Np2Rh2In (P4/mbm)
functional: DFT-r2SCAN
bulk resistivity times mean free path along the axis where the product is largest: 35.6 ×10⁻¹⁶ Ω m²

Ca3Au7Si4 (Imm2)
functional: DFT-r2SCAN
bulk resistivity times mean free path along the axis where the product is largest: 41.0 ×10⁻¹⁶ Ω m²